formula & space group & functional & result \\
\hline
Mn$_3$Cr$_2$V(PO$_4$)$_6$ & P1, #1 & r2SCAN+U shifted to the HSE06 gap & computed onset energy in excess of the band gap E$_g$ 0.00 eV; threshold energy for direct absorption of 10 per micrometer 1.55 eV; direct contribution to the absorption coefficient at 589 nm 1.7 per μm; ideal solar cell efficiency for a 0.5 μm thick absorber with direct absorption only 30.1 % \\
Ni$_2$Fe$_3$Ti(PO$_4$)$_6$ & R3, #146 & r2SCAN+U & shear modulus G 56.1 GPa; modulus of elasticity in tension 147 GPa; Poisson ratio 0.31; crystal density 3.49 g/cm³; B 131 GPa; Ranganathan–Ostoja-Starzewski anisotropy index 0.20 \\
LiRhS$_2$ & P-3m1, #164 & DFT (r2SCAN) & m$_e$* 0.63 m_0 \\
Ni$_2$PtGe & Cmcm, #63 & DFT (r2SCAN) & computed E$_g$^SOC 0.00 eV \\